Simulation summary

At the DFT-r2SCAN level, LiTiO(PO₄) in Pnma shows a principal EFG component Vzz at the Li site of 0.103 ×10²¹ V/m², a (Vxx − Vyy)/Vzz at the Li site of 0.58, a magnitude of the Li quadrupole coupling constant of 0.100 MHz, a max. NQR freq. (Li) of 0.053 MHz, a principal EFG component Vzz at the Ti site of -4.50 ×10²¹ V/m² and a (Vxx − Vyy)/Vzz at the Ti site of 0.04.
According to r2SCAN shifted to the HSE06 gap, Cs₃OsF₇ in P4/mbm has a refractive index perpendicular to the c axis at 589 nm of 1.56 and a real part of the refractive index for E ∥ c at 589 nm of 1.57.
At the r2SCAN+rVV10 level, PtTeI₂ in P2₁/m shows a DOS(EF) (with SOC) of 0.05 per eV per atom.
At the DFT-r2SCAN level, SrSiH6 in R-3m shows an electron effective mass mn* (density of states) of 0.37 m_0, an effective DOS Nc (T = 300 K) of 5.6e+18 cm^-3, an E_CB2 − E_CB1 of 2.64 eV, a valence-band hole effective mass of 1.3 m_0, a mh* (DOS) of 5.0 m_0 and a hole effective density of states (Nv) at room temperature of 2.8e+20 cm^-3.